First-principles data

According to HSE06, CoSiN2 (space group P63/mmc, hexagonal) has a volume of 9.6 Å³ per atom.